Computed values

## Pd-Ni-Cu compound Pd6NiCu (P4/mmm)
GGA-PBEsol results
density of states within about 0.4 eV of the Fermi energy: 1.389 states/eV per atom
degree of spin polarisation around EF: -24.11 %
largest atomic spin magnetic moment: 0.753 μ_B